Computed values

RbGd2CuS4 (Cmcm), Br substituting for S (next to 2 Cu), 1 in 16 | DFT (PBEsol) (remark: doubtful) | total magnetic moment per cell: 55.89 μB | highest spin magnetic moment among all atomic sites: 6.899 μB
NbIr2Rh (P4/mmm), neutral C interstitial, 32-atom cell | DFT (r2SCAN) | maximum host-atom displacement: 0.076 Å
Au₅Ga₂Zn₂ (110) surface (No. 12), film 7.8 angstroms in thickness | HSEsol (remark: doubtful: it includes the strain energy of another functional's geometry) | surface energy: 0.7 J/m²
BaSeTe (No. 44), neutral barium vacancy defect (next to 3 Se and 4 Te), 36-atom host supercell | DFT (r2SCAN) | mean radial displacement of the defect's first coordination shell (positive outward): 0.053 Å | maximum host-atom displacement: 0.324 Å
Sr5Ag3 (Fmmm), neutral Ag interstitial, 32-atom cell | HSEsol | N(E) within ~0.4 eV of EF: 0.577 states/eV per atom
BiPt₂Te₃ (No. 164), neutral tellurium antisite on the bismuth site, 36-atom host supercell | DFT (r2SCAN) | mean radial displacement of the defect's first coordination shell (positive outward): -0.031 Å | maximum host-atom displacement: 0.069 Å
B₂IrO₆Rh (No. 148), lead dopant on an iridium site, 1 in every 4 substituted | BLYP (remark: doubtful: it includes the strain energy of another functional's geometry) | substitutional energy: -0.1 eV
As₂B₅PSb₂ (010) surface (No. 44), film 6.9 angstroms in thickness | vdW-DF2 | ionization potential (IP): 5.1 eV